Calculations on Cs<sub>2</sub>SiO<sub>2</sub>(OH)<sub>2</sub> (P-1, No. 2) with HSE yield a calculated VBM–CBM gap of 5.58 eV.
Calculations on SrIrF6 (R-3) with HSE yield a calculated VBM–CBM gap of 2.11 eV.